First-principles data

[r²SCAN+rVV10] VTcN₄H₄ (space group Pbcm): bulk modulus = 85 GPa
[r²SCAN+rVV10] MgAl₂Se₄ (space group R-3m): bulk modulus = 36 GPa
[r²SCAN+rVV10] hexagonal GeSb₂Te₄ (space group R-3m): bulk modulus = 34 GPa
[DFT (r2SCAN)] Hf₃Ti₂NbN₆ (space group C2/m): bulk modulus = 281 GPa